Calculated properties

When La$_3$Al$_2$Ge$_2$ [Immm] is calculated with r2SCAN, the enthalpy of formation is -0.81 eV per atom.

When C2H6PONSCl2 [P-1] is calculated with r²SCAN+rVV10, the enthalpy of formation is -0.37 eV per atom.

We ran rev-vdW-DF2 on rock-salt LaSb [Fm-3m] and found that its enthalpy of formation is -1.29 eV per atom. Experiment gives LaSb (Fm-3m) a formation enthalpy of -70.8 kcal/mol (NaCl type).

When fluorite-type YH$_2$ is calculated with r2SCAN, the enthalpy of formation is -0.80 eV per atom. Measurements on YH2 (Fm-3m) find a formation enthalpy of -54 kcal/mol (298.15 K).

When SiO$_2$ [C2/m] is calculated with r2SCAN, the enthalpy of formation is -3.00 eV per atom. Experimentally, SiO2 (low quartz (α-quartz), P3121) has a formation enthalpy of -910.9 kJ/mol, or -3.147 eV/atom (298 K).

We ran r²SCAN+rVV10 on Sc$_2$Te$_3$ [Immm] and found that its enthalpy of formation is -1.41 eV per atom.

We ran r2SCAN on YNbGe [P4/nmm] and found that its enthalpy of formation is -0.76 eV per atom.

When Fe$_3$Co$_4$ [I4/mmm] is calculated with r2SCAN, the enthalpy of formation is -0.19 eV per atom.

We ran r²SCAN+D4 on P$_4$O$_7$Se [P$\bar{1}$] and found that its enthalpy of formation is -1.67 eV per atom.

When HfPdZn [Pnma] (no spin) is calculated with r2SCAN, the enthalpy of formation is -0.54 eV per atom.

When BaSi$_2$O$_2$N$_2$ [Pbcn] is calculated with r²SCAN+rVV10, the enthalpy of formation is -2.35 eV per atom.

We ran r2SCAN on Ni$_6$GaSn [P4/mmm] and found that its enthalpy of formation is -0.20 eV per atom.

When rock-salt ZrC [Fm$\bar{3}$m] is calculated with r2SCAN, the enthalpy of formation is -1.00 eV per atom. Experiment gives it a formation enthalpy of -184.6 kJ/mol (cubic, NaCl-type).

We ran r2SCAN on In4AsS3 [I4/mmm] and found that its enthalpy of formation is -0.51 eV per atom.

When Gd$_4$SnSe$_3$ [I4/mmm] is calculated with HSE06, the enthalpy of formation is -1.69 eV per atom.

When Cr$_2$O(PO$_4$) [C2/c] is calculated with HSE06, the enthalpy of formation is -2.29 eV per atom.

We ran r2SCAN on anti-La2O3-type Mg$_3$Sb$_2$ and found that its enthalpy of formation is -0.50 eV per atom. Experimentally, Mg3Sb2 (P-3m1) has a formation enthalpy of -68 kcal/mol.

When Sc5S2 [C2/c] is calculated with r2SCAN, the enthalpy of formation is -1.12 eV per atom.

When Mg$_2$SeS [R3m] is calculated with r2SCAN, the enthalpy of formation is -1.55 eV per atom.

We ran r²SCAN+rVV10 on KSrCl$_3$ [R$\bar{3}$] and found that its enthalpy of formation is -2.63 eV per atom.

When BiGeTe3 [R-3] is calculated with optB86b-vdW, the enthalpy of formation is -0.14 eV per atom.

We ran r²SCAN+U on YCoW$_2$O$_8$ [P$\bar{1}$] and found that its enthalpy of formation is -2.47 eV per atom.

We ran r2SCAN on Sc$_3$CoC$_4$ [Immm] and found that its enthalpy of formation is -0.54 eV per atom.

When scheelite-type KIO$_4$ is calculated with r2SCAN, the enthalpy of formation is -0.76 eV per atom. Measurements on it find a formation enthalpy of -467.23 kJ/mol, or -0.80709 eV/atom (298 K).